Co substituting for Si in zinc-blende SiGe (an ordered alloy, charge 0, spin 1/2, about C3v symmetry, nucleus: Si with 4 Ge at 2.40 to 2.41 Å, 3.89 Å from the atom with the most spin, mean of 6 alike) was studied in DD-PBE0 on HSE06 geometries (remark: may be spin-contaminated; the isotropic part lacks core polarization), where its isotropic hyperfine constant a(²⁹Si) equals -0.30 MHz and its axial spin-dipolar term b of the ²⁹Si A-tensor (A∥ = a_iso + 2b) equals 1.75 MHz.
Within rev-vdW-DF2//r²SCAN+rVV10, the reaction O-WCl4* + H2O → O-WCl3(OH)* + HCl (co-reactant's ligand exchange; following O-H* + WCl5 → O-WCl4* + HCl; the grafted W is bonded to one O and one OH of the surface) on OH-covered a-InGaZnO4 with 6.9 OH nm⁻² (1.16 nm² cell) (remark: r2SCAN+rVV10 missed its lab check on barriers; a higher saddle may lie on the way; a lower path may exist; one patch of a glass that a learned potential made; the barrier may be largely the molecule's release from another site; the reference surface relaxed to a lower form; the starting fragment isn't quite the equation's) is found to have an E_a from the adsorbed state of 1.27 eV, a relative energy of the transition state (zero = separated reactants) of 0.31 eV and a reverse barrier from an intermediate of 0.13 eV.
An H atom (neighbours Zn at 1.63 Å (which has 3 O), Zn at 1.68 Å (4 O); nearest O at 2.49 and 2.75 Å) at an O vacancy holding two H (charge 0; as two H on metals; the missing O was bonded to 4 Zn; nearest metals Zn at 1.9 Å, Zn at 1.9 Å, Zn at 2.3 Å, Zn at 2.4 Å and Zn at 3.1 Å) in indium zinc oxide (amorphous, 1 In per 5 Zn) was studied in LAK on r²SCAN geometries (remark: such values missed their lab check, which had only other elements; a learned potential made the glass), where its ²H quadrupole coupling constant C_Q equals 0.092 MHz and its η_Q equals 0.08.
Interstitial As in wurtzite aluminum nitride (neutral, 1 unpaired electron, 1e20 defects/cm³, averaged over directions) was studied in PBEsol (partly with r²SCAN force constants) + T-matrix and Boltzmann transport (remark: the same calculation in r2SCAN missed its lab check; leaves out scattering by the defect's spin or reorientation), where its relative lowering of the 300 K lattice thermal conductivity equals 72 % and its added lattice thermal resistivity Δ(1/κ_L) at 300 K equals 8.1 m K/kW.
Within rev-vdW-DF2, the reaction Cu(iPr-amd)* → Cu* + iPr-amd* on Al-terminated θ-CuAl2(001) precovered with 2.7 CH3CH(CH2)CH3 per nm² (1.83 nm² cell, iPr-amd: N,N'-diisopropylacetamidinate) (remark: this method missed its lab check on clean surfaces' barriers; the surface itself rearranges; counts from the reactant's rearranged layer; the search may have missed a lower arrangement of the layer) is found to have an E_TS relative to the gas-phase reactant of -3.68 eV and a coverage-induced shift of the transition-state energy from its clean-surface value, both relative to the gas phase of 0.01 eV.
Within HISS, a regular Si-Si bond with added N near the interface of SiO2 on Si(001) (0.2 Å into the amorphous SiO2 from interface 2) (remark: one site in one model; the defect moves or rebonds away from this site; not checked against measurements) is found to have a passivation energy relative to N2 molecules (negative if exothermic) with the Fermi level at Si midgap of -0.41 eV and an energy change on passivation by NH3, giving off 3/2 H2, with the Fermi level at the centre of the silicon band gap (negative if energy is released) of 0.82 eV.
Within r²SCAN ΔSCF on r²SCAN+rVV10 geometries, a surface Ti atom (bonded to 5 N, and to C of the adsorbate; 0.2 Å above the adsorbate-free surface's top heavy atom) beside the adsorbed product of the step InMe3 → InMe2* + Me* on clean TiN(100) slab (coverage 0.86 per nm²) (remark: its lab check passed, but had no case like this; the product may have lower forms) is found to have a Ti 2p3/2 CLS relative to the substrate component of 0.43 eV, an initial-state term of ΔE_B(Ti 2p3/2) relative to the substrate line of 0.36 eV and a final-state relaxation term in BE(Ti 2p3/2) − BE(substrate Ti 2p3/2) of 0.07 eV.
substitutional Hf at a site 2.5 Å below the Mo(111) surface was studied in rev-vdW-DF2, where its z(Hf) − z(top atoms of clean surface) equals -2.47 Å, its shift of Hf from its lattice site equals 0.02 Å, its shortest d(Hf–Mo) equals 2.61 Å, its net charge on hafnium (Bader partitioning) equals 1.03 e and its largest shift in a host atom's position equals 0.14 Å.
Within r²SCAN+rVV10, wurtzite AlN with 8.33% Mg and 8.33% Sn on the cation sublattice (stress-free, one quasi-random Al40Mg4Sn4N48 cell, uniform polarization reversal through the layered hexagonal structure) is found to have a mean anion displacement between the two polarization states, relative to the cations of 1.184 Å and a path-averaged Z* per anion of -2.98 e.
Within hybrid DFT (HSE06), the Ca-vacancy pair (Ca_Ga–V_N) in wurtzite gallium(III) nitride (space group P63mc) (charge +1, spin 1/2, about Cs symmetry, nucleus: Ga with 4 N at 1.92 to 1.99 Å, 5.31 Å from the atom with the most spin, mean of 2 alike) (remark: rough, as it's sensitive to the k-mesh; the isotropic part lacks core polarization) is found to have a ⁶⁹Ga isotropic hyperfine coupling of 21.0 MHz and an anisotropic part (A∥ − a_iso)/2 of the ⁶⁹Ga hyperfine interaction of 1.52 MHz.
GaAlAs2:Cd (P-4m2, 12.5% of Ga sites, [Cd] = 1.4×10²¹ cm⁻³) (ordered alloy, periodic array of neutral dopants, at the undoped r2SCAN lattice, no spin-orbit coupling) was studied in TASK on r²SCAN geometries (remark: not checked against measurements), where its number of delocalised holes introduced per dopant equals 1.
The reaction Al-O + H2O → Al-OH + H-O of one molecule with one Al-O bond in LaAlO3 in the amorphous state (at one 1.73 Å bond picked as typical, with the attacked Al bonded to 4 O, and the leaving O to 2 Al and 2 La at angles of 84°, 118° and 131° to the bond) was studied in transition-state theory on r²SCAN+rVV10 (remark: not checked against measurements; a learned potential made the glass; other bonds change too; may be several orders of magnitude too high; the search is unsure in glasses with a metal; includes the molecule's move from another atom, where it may react more easily; the attacked bond doesn't fully break; no tunnelling or back reaction), where its log10(k/s⁻¹) at 25 °C, with the molecule already next to the bond equals -11.9.
P42/nmc tetragonal HfO2:(Y,F), Y on 3.12% of cation sites, F on 1.56% of anion sites (stress-free, one quasi-random Hf31YO63F cell) was studied in DFT-PBEsol (remark: not checked against measurements), where its orientationally averaged ε_∞ equals 5.12.
Si(OEt)4 adsorbed on bare In0.5Ga0.5As(110) (coverage 0.51 per nm², intact) was studied in rev-vdW-DF2//r²SCAN+rVV10 (remark: the same calculation in r2SCAN+rVV10 missed its lab check; the alloy is an ordered stand-in), where its energy of adsorption, negative when adsorption is favorable equals -1.09 eV.
Within RPBE//rev-vdW-DF2, the reaction cyclo[CH(CH3)CH2CH2CH2CH2]* → cyclo[C(CH3)CH2CH2CH2CH2]* + H* on Si-terminated HfSi(210) (axes b < c < a) (remark: the reactant is unbound in this method, so this means little) is found to have an activation energy (E_a) relative to the adsorbed reactant state of 1.35 eV.
Within ωB97M-V//ωB97X-D3(BJ), vapor-phase La(NCO)3 splitting into neutral La(NCO)2 and NCO fragments (remark: not checked against measurements) is found to have a D_0 of 5.28 eV.
gaseous WI6 (name: tungsten hexaiodide) was studied in binary-encounter-Bethe (BEB) theory on G0W0 levels//ωB97X-D3(BJ) (remark: not checked against measurements), where its electron-impact TICS at 10 eV equals 2.16 Å², its electron-impact TICS at 12 eV equals 6.90 Å², its electron-impact TICS at 15 eV equals 15.3 Å², its electron-impact TICS at 20 eV equals 25.5 Å², its electron-impact TICS at 30 eV equals 36.5 Å² and its electron-impact TICS at 50 eV equals 41.5 Å².
A Zn atom (neighbours O at 1.92, 1.95, 2.15 and 2.44 Å; H at 1.65 Å; nearest metal In at 3.03 Å; 1.65 Å from the defect) at interstitial H (charge -1; as H on metal; nearest metals Zn at 1.6 Å, Ga at 1.7 Å, Ga at 3.2 Å, Ga at 3.5 Å and Zn at 3.6 Å) in a-InGaZnO (In:Ga:Zn = 2:3:1) was studied in r²SCAN ΔSCF (remark: not checked against measurements; a learned potential made the glass; usually not the lowest form at this charge; without the cell's charged background, about 0.2 eV higher per unit of positive charge), where its Zn 2p binding energy relative to the average for zinc in the defect-free film equals -0.31 eV.
W on Hf's site next to a vacancy of O in monoclinic HfO2 (space group P21/c) (charge +2, spin 1, on the O site with 3 Hf at a mean 2.08 Å, about C1 symmetry, nucleus: Hf with 7 O at 2.04 to 2.23 Å, 3.37 Å from the atom with the most spin) was studied in r²SCAN on HSE06 geometries, where its Voronoi spin population of the atom equals 0.009 electrons.
The C-Ge pair (C_Si–Ge_Si) in alpha-quartz silicon dioxide (net spin 0 μB at charge 0 and 1 μB at charge -1) was studied in DD-r²SCAN (remark: one charge is never the lowest (negative U); one vibration describes it poorly; from an extrapolated curve; such barriers missed their lab check, and real ones can be far lower), where its classical electron capture barrier at charge 0 from the configuration coordinate diagram equals 0.13 eV and its activation barrier for capture of an electron at charge 0, Marcus model equals 0.09 eV.
Within r²SCAN+rVV10, a C atom (in C4H10AlO; bonded to H, O and 2 C) of the adsorbed product of the step O-H* + AlMe2(OiPr) → O-AlMe(OiPr)* + CH4 on hydroxylated m-ZrO2(001) at a bridging OH coverage of 7.5 nm⁻² (coverage 0.93 per nm²) (remark: the product may have lower forms) is found to have a carbon–hydrogen bond length of 1.09 Å, a carbon–oxygen bond length of 1.44 Å, a C–C bond length of 1.52 Å and a height above the topmost non-hydrogen atom of the adsorbate-free surface of 2.0 Å.
Within ωB97M-V/C-PCM//B3LYP-D4, the aqueous cleavage of the Si-O bond of SiF-O at a corner of the cube Si8O12, whose other corners bear H (a cluster model of SiO2) by OH⁻ (3 further explicit waters, etchant at 1 mol/L, associative path) (remark: this method missed its lab check) is found to have a Gibbs free energy barrier at 25 °C (largest rise from the reactants or any preceding minimum) of 55.4 kJ/mol and a decadic logarithm of the Eyring–Polanyi rate per bond in s⁻¹ at 25 °C with etchant at 1 mol dm⁻³ of 3.1.
Al(CH3CH(CH2)CH3)F2 adsorbate on NiAl(100) with Al termination was studied in rev-vdW-DF2 (remark: this method missed its lab check on binding energies), where its harmonic Gibbs free energy of adsorption at 10 Pa and 200 °C equals -1.24 eV, its harmonic Gibbs free energy of adsorption at 10 Pa and 300 °C equals -0.96 eV and its harmonic Gibbs free energy of adsorption at 10 Pa and 400 °C equals -0.68 eV.
P on In's site next to a vacancy of In in zinc-blende InP (space group F-43m) (charge 0, spin 1/2, about Cs symmetry, nucleus: In with 4 P at 2.55 to 2.58 Å, 2.55 Å from the atom with the most spin, mean of 2 alike) was studied in hybrid DFT (HSE06) (remark: a lower, rearranged state exists), where its Voronoi spin population of the atom equals 0.006 electrons, its net s-electron spin within the atom's projector augmented-wave sphere equals -0.004 electrons, its l = 1 component of the spin population in the atom's PAW sphere equals -0.004 electrons and its d-projected spin magnetization within the atom's PAW sphere equals 0.009 electrons.
Within r²SCAN on r²SCAN+rVV10 geometries, a surface Ge atom (bonded to 3 Ge, and to Mo of the adsorbate; level with the adsorbate-free surface's top heavy atom) beside the adsorbed product of the step Ge-H* + MoO2Cl2 → Ge-MoO2Cl* + HCl on H-terminated Ge(111) (one H per top-layer Ge atom) (coverage 0.80 per nm²) (remark: the product may have lower forms) is found to have a Ge Bader charge (ground state) of -0.15 e and a Bader charge of Ge with the core hole (hole charge included) of -0.47 e.
Within RPBE//rev-vdW-DF2, adsorbed HCOOH on Ru(0001) (cyclopentadienyl precoverage 1.3 nm⁻²) (1.59 nm² cell) (remark: the same calculation in rev-vdW-DF2 missed its lab check on clean surfaces) is found to have an E_ad (negative = bound) of -0.07 eV.
Within PBEsol ΔSCF on r²SCAN+rVV10 geometries, a surface O atom (bonded to H and Zn, and to In of the adsorbate; accepting an H bond from O; 0.1 Å above the adsorbate-free surface's top heavy atom) beside the adsorbed product of the step O-H* + InMe3 → O-InMe2* + CH4 on hydroxylated wurtzite ZnO(10-10), with 3.0 terminal OH, 3.0 bridging OH and 3.0 H2O per nm² (coverage 0.75 per nm²) (remark: its lab check passed, but had no case like this; the product may have lower forms) is found to have an O 1s core ionization energy (relative to the vacuum level of the surface with no adsorbate, calibrated using one experimental peak) of 536.52 eV and an O 1s CLS relative to the substrate component of 1.47 eV.
a near-interface V_In in a pseudomorphic In0.5Ga0.5As/InP(001) heterostructure (2.2 Å into the In0.5Ga0.5As from interface 1, at a site bonded to 4 As) was studied in hybrid DFT (HSE06) (remark: one site in one model; the defect moves or rebonds away from this site), where its net spin polarization N↑ − N↓ in charge state +2 equals 1 Bohr magnetons, its shortest As···As separation across the vacancy, charge state +2 equals 2.48 Å and its largest atomic Hirshfeld spin population, on In, charge state +2 equals 0.23 Bohr magnetons.
the gas-phase dissociation CoCp(CO)(OH2)⁻ (in loosely held pieces) → CoCp(OH2)⁻ (rearranged) + CO was studied in ωB97M-V//ωB97X-D3(BJ) (remark: not checked against measurements; spin-contaminated), where its ΔE of dissociation at 0 K equals 0.83 eV.
Cl_i migration in NbB2 (niobium diboride) (space group P6/mmm) was studied in DFT (r2SCAN) (remark: not checked against measurements; the real crystal is probably full of vacancies, unlike this ideal one; the small cell strains the interstitial, raising its energy; the small cell strains the saddle, raising its energy), where its migration barrier for 3D diffusion without ZPE correction equals 0.76 eV and its zero-point-corrected energy barrier to three-dimensional migration equals 0.74 eV.
SiHCl3* dissociation into SiCl3* and H* on Si-terminated Mo3Si(110) with 7.4 preadsorbed Br atoms per nm² (1.35 nm² cell) was studied in r²SCAN+rVV10//rev-vdW-DF2 (remark: the same calculation in rev-vdW-DF2 missed its lab check on clean surfaces' barriers; the layer rearranges into a higher form than its reference, and a lower one may exist; DFT didn't follow the whole path; it binds differently on the clean surface; the clean surface's value is doubtful), where its coverage-induced shift of the transition-state energy from its clean-surface value, both relative to the gas phase equals 1.53 eV.
The Si-vacancy pair (Si_B–V_N) in hexagonal boron nitride (at the measured lattice, charge +1, spin 1/2, about C2 symmetry, nucleus: N with 3 B at 1.42 to 1.47 Å, 1.42 Å from the atom with the most spin, mean of 2 alike) was studied in PBEsol on HSE06 geometries, where its ¹⁴N Fermi contact hyperfine constant equals 1.91 MHz, its ¹⁴N dipolar HFCC A_dip (A∥ = A_iso + 2A_dip) equals 0.88 MHz, its ¹⁴N quadrupole coupling constant e²qQ/h equals -0.42 MHz and its Voronoi spin population of the atom equals 0.007 electrons.